Task: estimate the HSE06 result for interstitial O in HfO2 (Pca21) (charge -1, spin 1/2, about C1 symmetry) (remark: this charge is never the stable one; the electron may be partly the host's own).
Answer: net spin on all the Hf atoms -0.01 electrons and net spin on all the O atoms 1.01 electrons

Task: estimate the DD-PBE0 on HSE06 geometries result for V$_{O}$–V$_{Hf}$ in zircon-type hafnium orthosilicate (q = -3, S = 1/2, approximate Cs symmetry).
Answer: net spin on all the Hf atoms 0.06 electrons, net spin on all the O atoms 0.31 electrons and net spin on all the Si atoms 0.63 electrons

Task: estimate the DD-PBE0 on HSE06 geometries result for interstitial N in HfZrO4 (Pc) (polar orthorhombic phase, Hf and Zr in alternate (001) planes, charge 0, spin 1/2, about C1 symmetry).
Answer: net spin on all the Hf atoms 0.01 electrons, net spin on all the N atoms 0.69 electrons, net spin on all the O atoms 0.30 electrons and net spin on all the Zr atoms 0.00 electrons